DFT results

Y6Ir5Zn (space group Immm) was studied in DFT (r2SCAN), where its ε2^inter(0.5 eV) equals 115, its ε2^inter(0.75 eV) equals 74, its ε2^inter(1 eV) equals 43, its ε2^inter(1.25 eV) equals 26, its ε2^inter(1.5 eV) equals 16 and its ε2^inter(2 eV) equals 9.0.
Within DFT (r2SCAN), WPd2Pt (space group P4mm) is found to have an ε2^inter(3 eV) of 19 and an ε2^inter(5 eV) of 6.9.
LaAu12Al6 (space group R-3m) was studied in DFT (r2SCAN), where its ε2^inter(0.5 eV) equals 143, its ε2^inter(0.75 eV) equals 101, its ε2^inter(1 eV) equals 67, its ε2^inter(1.25 eV) equals 44, its ε2^inter(1.5 eV) equals 29 and its ε2^inter(2 eV) equals 18.
Pr2Zn3Ge6 (space group Cmcm) was studied in DFT (r2SCAN), where its ε2^inter(3 eV) equals 23 and its ε2^inter(5 eV) equals 8.9.
ScTi2SnN (space group P4/mmm) was studied in DFT (r2SCAN), where its ε2^inter(0.5 eV) equals 67, its ε2^inter(0.75 eV) equals 39, its ε2^inter(1 eV) equals 29, its ε2^inter(1.25 eV) equals 23, its ε2^inter(1.5 eV) equals 20 and its ε2^inter(2 eV) equals 19.
Sc5Mg2Ir2Pd (space group P4/mbm) was studied in DFT (r2SCAN), where its ε2^inter(0.5 eV) equals 66, its ε2^inter(0.75 eV) equals 49, its ε2^inter(1 eV) equals 34, its ε2^inter(1.25 eV) equals 27, its ε2^inter(1.5 eV) equals 27 and its ε2^inter(2 eV) equals 14.
Within DFT (r2SCAN), Y3Rh4Zn (space group P4/mmm) is found to have an ε2^inter(0.5 eV) of 68, an ε2^inter(0.75 eV) of 45, an ε2^inter(1 eV) of 35, an ε2^inter(1.25 eV) of 24, an ε2^inter(1.5 eV) of 19 and an ε2^inter(2 eV) of 12.
Y4GeTe2Se (space group P2/m) was studied in r²SCAN+rVV10, where its ε2^inter(0.5 eV) equals 17, its ε2^inter(0.75 eV) equals 7.4, its ε2^inter(1 eV) equals 4.7, its ε2^inter(1.25 eV) equals 7.7, its ε2^inter(1.5 eV) equals 5.7 and its ε2^inter(2 eV) equals 7.3.
Li2CeFeH8 (space group P2/m) was studied in DFT (r2SCAN), where its ε2^inter(3 eV) equals 2.3 and its ε2^inter(5 eV) equals 5.1.
Within DFT (r2SCAN), YScPt4In2 (space group P-6m2) is found to have an ε2^inter(3 eV) of 13 and an ε2^inter(5 eV) of 7.7.
Within r²SCAN+U, CrIrO4 (space group Cmmm) is found to have an ε2^inter(3 eV) of 2.9 and an ε2^inter(5 eV) of 3.4.
Within DFT (r2SCAN), YPd5As (space group P4/mmm) is found to have an ε2^inter(0.5 eV) of 16, an ε2^inter(0.75 eV) of 17, an ε2^inter(1 eV) of 21, an ε2^inter(1.25 eV) of 31, an ε2^inter(1.5 eV) of 38 and an ε2^inter(2 eV) of 29.
Nb4Mo3Ir (space group Pmmm) was studied in DFT (r2SCAN), where its ε2^inter(0.5 eV) equals 82, its ε2^inter(0.75 eV) equals 51, its ε2^inter(1 eV) equals 50, its ε2^inter(1.25 eV) equals 54, its ε2^inter(1.5 eV) equals 54 and its ε2^inter(2 eV) equals 34.
Sr2Pt6GeP (space group Pmmn) was studied in DFT (r2SCAN), where its ε2^inter(0.5 eV) equals 86, its ε2^inter(0.75 eV) equals 59, its ε2^inter(1 eV) equals 30, its ε2^inter(1.25 eV) equals 20, its ε2^inter(1.5 eV) equals 16 and its ε2^inter(2 eV) equals 15.
Within DFT (r2SCAN), ScZrPt4Si2 (space group Amm2) is found to have an ε2^inter(3 eV) of 18 and an ε2^inter(5 eV) of 9.7.
Within DFT (r2SCAN), NiIr2Pd (space group R-3m) is found to have an ε2^inter(3 eV) of 15 and an ε2^inter(5 eV) of 5.3.
CrFe2Ni (space group I4/mmm) was studied in DFT (r2SCAN), where its ε2^inter(3 eV) equals 25 and its ε2^inter(5 eV) equals 7.2.
Y2Ru2Si2C (space group C2/m) was studied in DFT (r2SCAN), where its ε2^inter(3 eV) equals 14 and its ε2^inter(5 eV) equals 8.3.
Ba2Pt4Ga3Sn (space group P-4m2) was studied in DFT (r2SCAN), where its ε2^inter(0.5 eV) equals 72, its ε2^inter(0.75 eV) equals 40, its ε2^inter(1 eV) equals 37, its ε2^inter(1.25 eV) equals 27, its ε2^inter(1.5 eV) equals 22 and its ε2^inter(2 eV) equals 15.
hexagonal Laves phase GdOs2 was studied in DFT (r2SCAN), where its ε2^inter(0.5 eV) equals 68, its ε2^inter(0.75 eV) equals 58, its ε2^inter(1 eV) equals 42, its ε2^inter(1.25 eV) equals 41, its ε2^inter(1.5 eV) equals 39 and its ε2^inter(2 eV) equals 33.
Within DFT (r2SCAN), Hf3ZrIr12 (space group P4/mmm) is found to have an ε2^inter(0.5 eV) of 50, an ε2^inter(0.75 eV) of 30, an ε2^inter(1 eV) of 30, an ε2^inter(1.25 eV) of 42, an ε2^inter(1.5 eV) of 23 and an ε2^inter(2 eV) of 21.
Within DFT (r2SCAN), LaMgSi (space group I4/mmm) is found to have an ε2^inter(3 eV) of 17 and an ε2^inter(5 eV) of 10.
Within DFT (r2SCAN), Ca2Tl2N (space group P-3m1) is found to have an ε2^inter(3 eV) of 19 and an ε2^inter(5 eV) of 3.0.
CaGe2 (space group P6_3mc) was studied in DFT (r2SCAN), where its ε2^inter(0.5 eV) equals 0.78, its ε2^inter(0.75 eV) equals 1.3, its ε2^inter(1 eV) equals 2.6, its ε2^inter(1.25 eV) equals 4.6, its ε2^inter(1.5 eV) equals 6.5 and its ε2^inter(2 eV) equals 12.
LaPdGaGe2 (space group I-4m2) was studied in DFT (r2SCAN), where its ε2^inter(3 eV) equals 15 and its ε2^inter(5 eV) equals 10.
Within DFT (r2SCAN), Y3Ag4Al4 (space group Immm) is found to have an ε2^inter(3 eV) of 7.9 and an ε2^inter(5 eV) of 7.4.
Within DFT (r2SCAN), YRhCu (space group Cmcm) is found to have an ε2^inter(3 eV) of 15 and an ε2^inter(5 eV) of 6.2.
Ni6IrPd (space group P4/mmm) was studied in DFT (r2SCAN), where its ε2^inter(3 eV) equals 12 and its ε2^inter(5 eV) equals 4.7.
Ho4Co3Ga16 (space group P4/mmm) was studied in DFT (r2SCAN), where its ε2^inter(3 eV) equals 24 and its ε2^inter(5 eV) equals 8.7.
MgZrAs (space group P4/nmm) was studied in DFT (r2SCAN), where its ε2^inter(3 eV) equals 17 and its ε2^inter(5 eV) equals 11.
HgPt2Se3 (space group P-3m1) was studied in DFT (r2SCAN), where its ε2^inter(0.5 eV) equals 45, its ε2^inter(0.75 eV) equals 30, its ε2^inter(1 eV) equals 17, its ε2^inter(1.25 eV) equals 21, its ε2^inter(1.5 eV) equals 17 and its ε2^inter(2 eV) equals 19.
La2MgAs2 (space group P4/mbm) was studied in r²SCAN+rVV10, where its ε2^inter(0.5 eV) equals 13, its ε2^inter(0.75 eV) equals 6.3, its ε2^inter(1 eV) equals 4.8, its ε2^inter(1.25 eV) equals 7.2, its ε2^inter(1.5 eV) equals 17 and its ε2^inter(2 eV) equals 18.